Computed values

crystal; case; method; remark; bond dissociation energy (BDE) at 0 K [eV]
MoF5(SH) → MoF5 + SH (gas phase); -; CCSD(T)//ωB97X-D3(BJ); "not checked against measurements; some of this molecule's thresholds have a large triples correction"; 1.32
gas-phase dissociation Zr(vinyl)4 → Zr(vinyl)3 + C2H3; -; CCSD(T)//ωB97X-D3(BJ); not checked against measurements; 3.27
the gas-phase dissociation RuCpH(CO) → RuCpH + CO; -; CCSD(T)//ωB97X-D3(BJ); "not checked against measurements; some of this molecule's thresholds have a large triples correction"; 2.11
MoF5(NiPr2) → MoF5 + NiPr2 (gas phase); -; PBE0-D3(BJ)//ωB97X-D3(BJ); not checked against measurements; 1.89
Mo(C4H6)(CO)2 → Mo(C4H6)(CO) + CO (gas phase); ligand: butadiene; CCSD(T)//ωB97X-D3(BJ); not checked against measurements; 1.83
gas-phase dissociation Ti(NMe2)3(OSiH3) → Ti(NMe2)2(OSiH3) + NMe2; -; ωB97M-V//ωB97X-D3(BJ); not checked against measurements; 3.20
gas-phase dissociation Cu(nacnac)(OH2) → Cu(nacnac) + H2O; nacnac: N,N'-dimethyl-2,4-pentanediiminato; B2GP-PLYP-D3(BJ)//ωB97X-D3(BJ); not checked against measurements; 0.27
gas-phase dissociation YH(NMe2)2 → YH(NMe2) + NMe2; -; PBE0-D3(BJ)//ωB97X-D3(BJ); not checked against measurements; 3.56
the gas-phase dissociation GeF(hmds) → Ge(hmds) + F; hmds: bis(trimethylsilyl)amido; PBE0-D3(BJ)//ωB97X-D3(BJ); not checked against measurements; 5.39
the gas-phase dissociation NbCl4(OiPr) → NbCl4 + OiPr; -; B2GP-PLYP-D3(BJ)//ωB97X-D3(BJ); not checked against measurements; 3.66
gas-phase dissociation LaEt3 → LaEt2 + C2H5; -; PBE0-D3(BJ)//ωB97X-D3(BJ); not checked against measurements; 2.61
gas-phase dissociation Si(OMe)3(acac) → Si(OMe)3 + acac; acac: acetylacetonato; ωB97M-V//ωB97X-D3(BJ); not checked against measurements; 4.50